DFT results

When solid-phase Os(CO)4Cl2 (molecular solid crystallizing in C2/c, primitive cell containing 2 formula units) is calculated with rev-vdW-DF2, the ⟨Os–Cl⟩ is 2.442 angstrom, the ⟨Os–C⟩ is 1.952 angstrom, the shortest intermolecular oxygen–oxygen contact distance is 2.79 angstrom, the closest intermolecular O···C contact is 3.07 angstrom, the closest intermolecular Cl···C contact is 3.51 angstrom and the closest intermolecular Os···Cl contact is 4.33 angstrom.